compound & space group & case & functional & remark & resistivity ρ at 300 K [μΩ·cm] & lab value \\
\hline
TiNb2 & Fd-3m & - & PBEsol & doubtful & 82.4 & - \\
Ga2Al2N3P & P3m1 & +0.8% uniaxial strain along [1-100] & PBEsol & doubtful & 31.5 & - \\
LaGaAl & Amm2 & - & PBEsol & - & 42.9 & - \\
CuAl & Cmme & - & PBEsol & - & 7.3 & CuAl (C2/m): resistivity = 11.4 μΩ cm \\
BaSrPdAg & F-43m & - & PBEsol & - & 27.3 & - \\
Hf3ZrC2N2 & Cmmm & - & PBEsol & - & 12.3 & - \\
CaRuPtSi$_2$ & I$\bar{4}$m2 & - & PBEsol & - & 12.3 & - \\
RhNi$_2$AgAl$_4$ & P4/mmm & - & r2SCAN & - & 12.4 & - \\
Hf$_2$Zr$_3$MoN$_6$ & P$\bar{6}$2m & - & r2SCAN & - & 52.4 & - \\
YZrNb$_2$Ge$_2$ & P4mm & - & PBEsol & - & 34.3 & - \\
Pt3Pd & Pm-3m & - & PBEsol & doubtful & 8.8 & - \\
Pt$_2$Ag & P$\bar{3}$m1 & - & r2SCAN & - & 8.9 & - \\
NiB (nickel monoboride) & Pnma & - & PBEsol & - & 14.9 & NiB (Cmcm): resistivity = 50 μΩ cm (298 K) \\
W$_3$Zn & Pm$\bar{3}$n & using the Nb$_3$Zn cell parameters & PBEsol & - & 93.7 & - \\
Ba$_2$CaAu & P4/mmm & using the Ba$_2$SrAu cell parameters & PBEsol & - & 39.1 & - \\
MgScCuSn & F-43m & on the lattice of MgScPdSn & r2SCAN & - & 34.5 & - \\